Simulation summary

With SCAN+rVV10, we obtain for AgAuAl2O4 (P-3m1) ((2+2) SL) an average volume per atom of 10.9 A^3/atom. With HLE16, we obtain for Cu2GeSSe2 (Cmc2_1) (+2.4% (010) biaxial strain) a calculated E_g^dir of 0.414 eV. Calculations on Tl7Sn3 (C2/m) with PBEsol yield an E_f of 0.00 eV atom⁻¹. With r²SCAN, we obtain for CdHgZn2Te4 (Cm) a conduction-band effective mass of 0.07 m_e.